First-principles data

LDA predicts that Hg_In in Ca2Pt3InAl4 in P-4m2 (1 in 4) has a mean density of states in a window of roughly ±0.4 eV centred on EF of 0.481 states/eV per atom. N12 predicts that a vanadium-on-hafnium substitution in Hf6O in R-3 (1 in 24) has a mean density of states in a window of roughly ±0.4 eV centred on EF of 0.706 states/eV per atom. r2SCAN gives Zn2PSb2As in Cc a mean density of states in a window of roughly ±0.4 eV centred on EF of 0.118 states/eV per atom and an energy relative to the composition-weighted average of Zn2PSb3 and Zn2PAs3 in their Cmc21 forms of -2.832 meV atom⁻¹. LDA predicts that Co7P4 in P-6m2 has a mean density of states in a window of roughly ±0.4 eV centred on EF of 1.026 states/eV per atom, a spin polarization P close to the Fermi level of -22.77 % and a largest local magnetic moment (spin contribution) of 0.661 μ_B. PBEsol gives Ag_Rh in ScRh2Pt in P4/mmm (6.25% Ag) a mean density of states in a window of roughly ±0.4 eV centred on EF of 0.869 states/eV per atom. HSE06 predicts that Sb_Ge[0] in Au4GeSb3 in Pm-3m (32-atom cell) has a mean density of states in a window of roughly ±0.4 eV centred on EF of 0.395 states/eV per atom. PBEsol predicts that In substituting for Al in HfRhAl in Pnma (1 in 8) has a mean density of states in a window of roughly ±0.4 eV centred on EF of 0.502 states/eV per atom. HSE06 gives Ca substituting for Cu in PtCu3 in Pm-3m (1 in 24) a mean density of states in a window of roughly ±0.4 eV centred on EF of 0.209 states/eV per atom. AM05 gives Ni_Zn (next to 4 Au and 4 Zn) in ZrAuZn2 in F-43m (1 in 16) a mean density of states in a window of roughly ±0.4 eV centred on EF of 0.299 states/eV per atom. PBEsol gives V_In[0] in HfAuIn in I4/mmm (30-atom cell) a mean density of states in a window of roughly ±0.4 eV centred on EF of 0.441 states/eV per atom. r2SCAN predicts that V_Pt[0] in TiWCoPt in Pmmm (32-atom cell) has a mean density of states in a window of roughly ±0.4 eV centred on EF of 0.903 states/eV per atom. r2SCAN-L gives a neutral Ir-on-Ge antisite (site 3 of 3) in La2Ir3RhGe4 in P-4m2 (30-atom cell) a mean density of states in a window of roughly ±0.4 eV centred on EF of 0.548 states/eV per atom.